First-principles data

At the PET-MAD-S 1.6 (machine-learned potential) level, monoclinic Cu5Pb (C2/m, monoclinic) shows a formation energy of 0.17 eV per atom.

At the r²SCAN level, orthorhombic MnAu2In (Pmmm, orthorhombic) shows a density of states within about 0.4 eV of the Fermi level of 0.367 states/eV per atom and a largest spin moment on one atom of 4.201 μB.